{"compound": "orthorhombic Zn4Au4La3", "space_group": "Immm", "method": "r²SCAN", "mean Bader charge (La) [e]": 1.60, "mean Bader charge (Au) [e]": -1.25, "mean Bader charge (Zn) [e]": 0.05}
{"compound": "orthorhombic GaRb3Cl6", "space_group": "Cmc21", "method": "r2SCAN+rVV10", "mean Bader charge (Rb) [e]": 0.87, "mean Bader charge (Ga) [e]": 1.64, "mean Bader charge (Cl) [e]": -0.71}
{"compound": "CuScTe2", "space_group": "R3m", "method": "r2SCAN+rVV10", "mean Bader charge (Cu) [e]": 0.16, "mean Bader charge (Sc) [e]": 1.67, "mean Bader charge (Te) [e]": -0.92}
{"compound": "tetragonal SnInSr2", "space_group": "P4/mmm", "method": "r²SCAN", "mean Bader charge (Sr) [e]": 1.30, "mean Bader charge (In) [e]": -1.10, "mean Bader charge (Sn) [e]": -1.50}
{"compound": "ScHf4N5", "space_group": "R-3m", "method": "r²SCAN", "mean Bader charge (Sc) [e]": 1.78, "mean Bader charge (Hf) [e]": 2.06, "mean Bader charge (N) [e]": -2.00}
{"compound": "tetragonal ZnScLa", "space_group": "P4/nmm", "method": "r²SCAN", "mean Bader charge (La) [e]": 1.01, "mean Bader charge (Sc) [e]": 1.27, "mean Bader charge (Zn) [e]": -2.28}
{"compound": "Mg3Ni2Ir3B", "space_group": "P-62m", "method": "r²SCAN", "mean Bader charge (Mg) [e]": 1.62, "mean Bader charge (Ni) [e]": -0.69, "mean Bader charge (Ir) [e]": -1.20, "mean Bader charge (B) [e]": 0.12}
{"compound": "EuSbO4", "space_group": "P21/c", "method": "r²SCAN", "mean Bader charge (Eu) [e]": 2.14, "mean Bader charge (Sb) [e]": 3.09, "mean Bader charge (O) [e]": -1.31}
{"compound": "tetragonal Al2Cu4TiHf", "space_group": "P4/mmm", "method": "r²SCAN", "mean Bader charge (Hf) [e]": 1.47, "mean Bader charge (Ti) [e]": 1.35, "mean Bader charge (Cu) [e]": -1.26, "mean Bader charge (Al) [e]": 1.12}
{"compound": "Cs2Mg(H2P2O7)2·2H2O", "space_group": "P-1", "method": "r²SCAN", "mean Bader charge (Cs) [e]": 0.92, "mean Bader charge (Mg) [e]": 1.79, "mean Bader charge (H) [e]": 0.66, "mean Bader charge (P) [e]": 3.87, "mean Bader charge (O) [e]": -1.52}
{"compound": "monoclinic NiZnBi2O6", "space_group": "P21/c", "method": "r2SCAN+U", "mean Bader charge (Bi) [e]": 2.17, "mean Bader charge (Zn) [e]": 1.36, "mean Bader charge (Ni) [e]": 1.35, "mean Bader charge (O) [e]": -1.17}
{"compound": "orthorhombic MoTa2Ti3B4", "space_group": "Amm2", "method": "r²SCAN", "mean Bader charge (Ti) [e]": 1.18, "mean Bader charge (Ta) [e]": 0.83, "mean Bader charge (Mo) [e]": 0.31, "mean Bader charge (B) [e]": -1.38}
{"compound": "Tl3CeAc2Te6", "space_group": "C2/m", "method": "r2SCAN+rVV10", "mean Bader charge (Tl) [e]": 0.49, "mean Bader charge (Ce) [e]": 1.70, "mean Bader charge (Ac) [e]": 1.89, "mean Bader charge (Te) [e]": -1.16}
{"compound": "triclinic PuCd3O6", "space_group": "P-1", "method": "r2SCAN+U", "mean Bader charge (Cd) [e]": 1.34, "mean Bader charge (Pu) [e]": 2.67, "mean Bader charge (O) [e]": -1.12}
{"compound": "Nd3CoGaS7", "space_group": "P63", "method": "r²SCAN", "mean Bader charge (Nd) [e]": 1.99, "mean Bader charge (Co) [e]": 0.95, "mean Bader charge (Ga) [e]": 1.32, "mean Bader charge (S) [e]": -1.18}
{"compound": "orthorhombic Mo4Y4O11", "space_group": "Pbam", "method": "r2SCAN+U", "mean Bader charge (Y) [e]": 2.24, "mean Bader charge (Mo) [e]": 1.45, "mean Bader charge (O) [e]": -1.34}